Simulation summary

Formula  System  Method  Widest Br–C–F angle [°]  Smallest ∠(Br–C–I) [°]  Widest Br–C–I angle [°]  F–C–I angle [°]
gaseous CFBr2I⁺  doublet, cation of: dibromofluoroiodomethane  ωB97X-D3(BJ)  113  90  115  111